Computed values

DFT-r2SCAN run on BaPdAuGaSn (P4/nmm) finished: plasma frequency = 4.40 eV, rms Fermi velocity = 7.09 ×10⁵ m/s, resistivity times mean free path = 18.9 ×10⁻¹⁶ Ω m², lowest plasma frequency = 2.19 eV, highest plasma frequency = 5.17 eV, resistivity times mean free path along best axis = 14.1 ×10⁻¹⁶ Ω m²
DFT-r2SCAN run on Ag2GaBi (R-3m) finished: states at the Fermi level per eV per atom of its element (Ag 4d) = 0.062, states at the Fermi level per eV per atom of its element (Ga 4s) = 0.11, states at the Fermi level per eV per atom of its element (Ga 4p) = 0.33, states at the Fermi level per eV per atom of its element (Bi 6s) = 0.031, states at the Fermi level per eV per atom of its element (Bi 6p) = 0.68
r²SCAN shifted to the HSE06 gap run on KNa2PO3S (Cm) finished: refractive index at 589 nm (along b) = 1.65, refractive index at 589 nm (at 17° from c) = 1.65, refractive index at 589 nm (at 55° from a) = 1.76
DFT-r2SCAN run on PrNiSi2 (Cmcm) finished: electrons per atom (filled shells, Pr 5d) = 2.4, band centre from the Fermi level (filled shells, Pr 5d) = -2.72 eV, electrons per atom (filled shells, Ni 3d) = 8.9, band centre from the Fermi level (filled shells, Ni 3d) = -2.43 eV, electrons per atom (filled shells, Si 3p) = 2.8, band centre from the Fermi level (filled shells, Si 3p) = -3.33 eV